Calculated properties

Bi2BrICl4, 2D sheet, in-plane εxx = εyy = +1% by RPBE → hole mass (harmonic mean over directions) 3.006 m_e
Sb2AsPO8 (C2) by DFT-PBE (remark: doubtful) → hole mass (harmonic mean over directions) 1.742 m_e
α-Si3N4 (P31c) by DFT-PBEsol (remark: doubtful) → hole mass (harmonic mean over directions) 1.383 m_e
ScInN2 (C2/m) by DFT-PBEsol → hole mass (harmonic mean over directions) 0.522 m_e